Calculated properties

compound & space group & system & functional & remark & highest Γ-point phonon frequency [1/cm] \\
\hline
Ga₂TeSe & R3m & +2% biaxial strain in the (0001) plane, other dimensions held & LDA & without LO-TO splitting & 292 \\